InGa2P3 (P2), Si on the P site (Si_P) (next to 3 Ga and 1 In), 1 in 12; r2SCAN meta-GGA; calculated widest gap near the Fermi level: 1.170 eV; calculated gap between filled and empty levels: 0.000 eV